DFT results

Task: estimate the r2SCAN meta-GGA result for AgAl2Zn in R-3m.
Answer: average volume per atom 16.0 Å3/atom